crystal	system	functional	remark	change in transition-state energy from the clean surface, with both energies relative to the gas [eV]
the reaction HI* → H* + I* on Ru(0001) precovered with 1.3 dmpd per nm²	1.59 nm² cell, dmpd: 2,4-dimethylpentadienyl	r²SCAN+rVV10//rev-vdW-DF2	the same calculation in rev-vdW-DF2 missed its lab check on clean surfaces' barriers; the clean surface's value is doubtful; the saddle is mainly another motion than the bond's breaking; the clean surface's cell may differ in width	0.29
reaction Rh(MeCp)(chd)* → Rh(cyclo[C(CH2)CHCHCHCH])(chd)* + H* on Rh(111) precovered with 7.6 O per nm²	1.57 nm² cell, chd: 1,3-cyclohexadiene	rev-vdW-DF2	this method missed its lab check on clean surfaces' barriers; the layer has a lower arrangement that the search missed; the barrier may be too high, as the path starts above the reactants' lowest state; the layer rearranges into a higher form than its reference, and a lower one may exist; the search may have missed a lower arrangement of the layer; it binds differently on the clean surface	0.71
transfer of one iodine atom from CH3CH2I* to the surface, leaving C2H5*, on Ir(111) initially covered with 1.9 Cp rings/nm²	surface cell area 1.61 nm²	optB88-vdW//rev-vdW-DF2	the same calculation in rev-vdW-DF2 missed its lab check on clean surfaces' barriers; the layer has a lower arrangement that the search missed; the clean surface's cell may differ in width; further bonds break past the saddle	0.28
reaction Mo((CH3)3CN)2(N(CH3)2)2* → Mo((CH3)3CN)2(N(CH3)2)* + N(CH3)2* on Mo(321) precovered with 3.0 N(CH3)2 per nm²	surface cell area 1.67 nm²	optB88-vdW//rev-vdW-DF2	the same calculation in rev-vdW-DF2 missed its lab check on clean surfaces' barriers; it binds differently on the clean surface	4.70